First-principles data

| crystal | space group | system | functional | result |
|---|---|---|---|---|
| Si | Fd-3m, No. 227 | Si-site V impurity at the 90-degree Shockley partial dislocation, Burgers vector 1/6⟨112⟩, line along ⟨110⟩, glide plane (111), core structure: glide set, with the double-period reconstruction, one defect per 15.4 Å of line | r2SCAN meta-GGA | nearest-neighbour distance of V in the bulk, charge state -1 2.43 angstrom; net charge on the vanadium atom from Löwdin population analysis, for the bulk defect with total charge -1 0.72 e; Hirshfeld μ(V), bulk site, charge state -1 1.90 μ_B |
| Ru | P63/mmc, No. 194 | V substituting for Ru at an ⟨a⟩-type edge dislocation on the prismatic plane, slip vector 1/3⟨11-20⟩, slip plane (1-100), dislocation line parallel to [0001], linear defect density 1 per 8.5 Å | GGA-PBEsol | nearest-neighbor distance of V in the bulk 2.62 angstrom; Löwdin atomic charge on V (bulk) 0.35 e |
| Mo | Im-3m, No. 229 | Mo-site V impurity at the mixed dislocation (b = 1/2⟨111⟩, character angle 71°), dislocation with b = 1/2⟨111⟩ lying along ⟨111⟩ in the (110) slip plane, defect–image distance 8.1 Å along the line | GGA-PBEsol | nearest-neighbor distance of V at the dislocation core 2.39 angstrom; Löwdin charge on V at the dislocation core 0.27 e; separation between the most favourable binding site and the centre of the dislocation core 1.3 angstrom; excess Voronoi cell volume at its preferred segregation site in the solute-free core -3.4 % |
| Zr | P63/mmc, No. 194 | vanadium on a zirconium site at an I2-type (0001) stacking fault | r2SCAN meta-GGA | nearest-neighbor distance of V on the site nearest the fault plane 3.123 angstrom; nearest-neighbor distance of V far from the fault 3.075 angstrom; defect relaxation volume away from the fault, in the bulk-like region -7.3 Å³ |
| Cu | Fm-3m, No. 225 | substitutional V (Cu site) at the 1/2⟨110⟩ dislocation of 60° character, dislocation with b = 1/2⟨110⟩ lying along ⟨110⟩ in the (111) slip plane, defect–image distance 7.6 Å along the line | GGA-PBEsol | nearest-neighbor distance of V in the bulk 2.53 angstrom; Löwdin atomic charge on V (bulk) -0.11 e; Hirshfeld μ(V), bulk site 1.29 μ_B |
| SiC | P63mc, No. 186 | V substituting for Si at the C-core basal-plane 30° Shockley partial, 4H polytype, Burgers vector 1/3⟨1-100⟩, line along ⟨11-20⟩, glide plane (0001), core structure: glide set, with its core atoms paired along the line, one defect per 12.3 Å of line | r2SCAN meta-GGA | nearest-neighbor distance of V at the dislocation core, charge state 0 2 angstrom; Löwdin charge on V at the dislocation core in charge state 0 1.14 e; Hirshfeld μ(V), core site, charge state 0 0.92 μ_B; distance of the lowest-energy site from the dislocation core centre, charge state 0 1.5 angstrom; excess Voronoi cell volume in the defect-free core at its preferred segregation site (charge state 0) 11.6 % |